DFT results

Compound & Space group & System & Theory & Remark & Result \\
\hline
amorphous InGaZnO4 of low density (5.24 g/cm³) & - & O atom (bonded to 2 In, 1 Ga and 1 Zn; 3.17 Å from the defect) (the lower in coupling of 2 such) at an O vacancy (charge +2; the missing O was bonded to 2 Ga and 1 Zn; nearest metals Zn at 2.3 Å, Ga at 2.5 Å, Ga at 2.7 Å, In at 3.3 Å and Ga at 3.8 Å) & HSE06 on r2SCAN geometries & such values missed their lab check; a learned potential made the glass; includes a lasting rearrangement of the glass & C_Q(¹⁷O) -3.36 MHz \\
H$_2$(ads) → 2 H(ads) on acac-covered Rh(111) (2.5 ligands nm⁻²) & - & 1.57 nm² cell, acac: acetylacetonate & optB88-vdW//rev-vdW-DF2 & the same calculation in rev-vdW-DF2 missed its lab check on clean surfaces' barriers & transition-state energy relative to the adsorbed reactant 0.08 eV; reverse activation barrier from the separately adsorbed products 0.19 eV; transition-state energy referenced to the vapor-phase reactant -0.21 eV \\
tetragonal Mo$_5$Si$_3$ & - & - & PBEsol + Boltzmann transport & the same calculation in r2SCAN missed its lab check; the mean free path is too short for Boltzmann transport to be reliable & λ$_a$ at 295 K, electron mean free path from (ρλ)_a/ρ$_{ph}$,a 3.63 nm; electron mean free path λ along c at 295 K, from the ρλ product and the phonon-limited resistivity 3.38 nm; a-axis electron mean free path at 295 K (current-weighted average) 4.08 nm; λ$_e$ along c (current-weighted, T = 295 K) 3.92 nm \\
reaction GeF(NH$_2$)$_3$(g) + e⁻ → GeF(NH$_2$)$_2$⁺(g) + NH$_2$⁻(g) + e⁻ & - & - & ωB97M-V//ωB97X-D3(BJ) & not checked against measurements & 0 K thermochemical limit for the reaction 10.20 eV \\
monoclinic HfO$_2$ & P2$_1$/c & cobalt-for-hafnium substitution, charge +1, spin 1, about C1 symmetry, nucleus: O with 1 Co at 1.89 Å and 3 Hf at 2.18 to 2.30 Å, 1.89 Å from the atom with the most spin & r2SCAN on HSE06 geometries & a lower, rearranged state exists; the ground state is unsure; in a test radical the isotropic part was over 25% off the all-electron value & isotropic ¹⁷O hyperfine constant A$_{iso}$ 2.30 MHz; uniaxial hyperfine constant b of the oxygen-17 nucleus (A∥ = a + 2b) 4.01 MHz \\
amorphous In-Ga-Zn oxide (In:Ga:Zn = 3:1:1) & - & In atom (bonded to 5 O; 3.15 Å from the defect) at an O vacancy holding two H (charge 0; as two H on metals; the missing O was bonded to 3 In and 1 Ga; nearest metals Ga at 1.8 Å, In at 2.3 Å, In at 2.7 Å, In at 2.7 Å and In at 3.4 Å) & LAK on r2SCAN geometries & such values missed their lab check, which had only other elements; a learned potential made the glass & indium-115 quadrupolar coupling C_Q -187 MHz \\
solid Co(C8H12)(C9H7) (C8H12 has SMILES CC1=C(C)C(C)=C1C, C9H7 has SMILES c1cc[c-]2cccc2c1) & - & molecular crystal, space group P21, 2 formula units per primitive cell & PBE0-D4//rev-vdW-DF2 & the same calculation in rev-vdW-DF2 missed its lab check on differences between like compounds; melting and decomposition are ignored; this method overstates metal-organics' vapor pressures, on average over tenfold; a very soft mode may overstate the entropy and pressure & log10 VP (Pa, 25 °C) 1.1; log10 VP (Pa, 75 °C) 3.3; log10 VP (Pa, 125 °C) 5.0; temperature for a sublimation pressure of 1 Torr 319 K \\
pristine Ru(0001) & - & tricarbonyl(trimethylenemethane)ruthenium adsorbed on a full inhibitor layer of CF3COOH (bound by CF3COOH → C2O2F3* + ½ H2; 6.3 per nm²), cell footprint 1.57 nm² & r2SCAN+rVV10 & - & nearest-neighbor distance from the molecule's C to inhibitor F 3.08 Å; Ru height of the precursor above the pristine layer's top heavy atom 4.2 Å; total Bader charge of the adsorbed molecule 0.03 e \\
inward diffusion of H at the ferromagnetic Ni(111) surface & - & H at 2.1 at./nm², from its strongest binding site on the surface to its strongest within 2.15 Å below it & r2SCAN+rVV10 on rescaled rev-vdW-DF2 geometries & - & overall activation barrier E$_a$ (not ZPE-corrected) 0.83 eV \\
the reaction MoO2F2* → MoO2F* + F* on Mo(111) & - & - & optB88-vdW//rev-vdW-DF2 & the same calculation in rev-vdW-DF2 missed its lab check; no saddle, as the path falls straight to the products & forward barrier on the proposed reaction coordinate, measured from the adsorbed reactant 0.25 eV; top of the proposed energy profile, with the gas-phase reactant as the zero of energy -5.21 eV \\
Y at an Ta site in a-Ta$_2$N & - & site-averaged & PBEsol on r2SCAN geometries & not checked against measurements; a learned potential made the glass & substitutional formation energy referenced to bulk Y and bulk Ta 0.23 eV \\
4H-SiC & P63mc & Pt on Si's site, 4H polytype, hexagonal (h) Si site, charge +2, no free-carrier scattering, 1e20 defects/cm³ & PBEsol (partly with r2SCAN force constants) + T-matrix and Boltzmann transport & the same calculation in r2SCAN missed its lab check on dopants that give free carriers; the defect's scattering is probably a little low; from a small supercell, whose images affect the defect strongly & mean phonon-defect scattering rate τ⁻¹ at 2 THz from the force-constant perturbation V$_K$ alone 0.11 ns⁻¹; mean phonon-defect scattering rate τ⁻¹ at 3 THz from the force-constant perturbation V$_K$ alone 0.59 ns⁻¹; mean phonon-defect scattering rate τ⁻¹ at 4 THz from the force-constant perturbation V$_K$ alone 2.0 ns⁻¹; mean phonon-defect scattering rate τ⁻¹ at 6 THz from the force-constant perturbation V$_K$ alone 22 ns⁻¹; mean phonon-defect scattering rate τ⁻¹ at 8 THz from the force-constant perturbation V$_K$ alone 120 ns⁻¹; mean phonon-defect scattering rate τ⁻¹ at 12 THz from the force-constant perturbation V$_K$ alone 71 ns⁻¹ \\
hydroxylated wz-ZnO(0001) (5.6 μ-OH nm⁻²) & - & Mo atom (bonded to 2 O and 2 Cl, and to O of the surface) of intact adsorbed MoO2Cl2, coverage = 0.92/nm2 & r2SCAN on r2SCAN+rVV10 geometries & the slab has an unscreened polarization field; partly dissociated, with a bond stretched by over 18%; a bond of the surface opens; less sure, as electrons probably drifted into a level that the hole pulls down & q$_{Bader}$(Mo) with the core hole (hole charge included) 2.23 e; gain in QTAIM electron population of the adsorbate due to the core hole (exaggerates the charge transfer) 0.59 \\
the reactant complex of the gas-phase ligand exchange Pt(MeCp)(CH3)3 + Al(CH3)2Cl → Pt(MeCp)(CH3)2Cl + Al(CH3)3 & - & singlet & ωB97X-D3(BJ) & - & S − S(separated reactants) at 298 K and 1 bar -226.3 J/(mol K); d(Pt–Al) of the additional bond between the reactants 2.89 Å; Mayer bond index of the additional Pt–Al bond joining the two reactants 0.17; overall charge on the first reactant's atoms by Hirshfeld (stockholder) partitioning 0.30 e \\
vacancy-compensated Sr-doped Hf$_{0.75}$Zr$_{0.25}$O$_2$ (monoclinic, P21/c) with 3.12% Sr on cation sites and 1.56% vacancies on O sites & - & fully relaxed, single Hf$_{23}$Zr$_8$SrO$_{63}$ SQS & r2SCAN+rVV10 & not checked against measurements & mean optical dielectric constant 4.61 \\
free pair of neutral neon and iridium atoms & - & lowest unrestricted SCF solution located & scalar-relativistic r2SCAN & - & S² expectation value at an internuclear distance of 2 Å 3.76; S² expectation value at an internuclear distance of 2.2 Å 3.75; S² expectation value at an internuclear distance of 2.4 Å 3.75; S² expectation value at an internuclear distance of 2.6 Å 3.75; S² expectation value at an internuclear distance of 2.8 Å 3.75 \\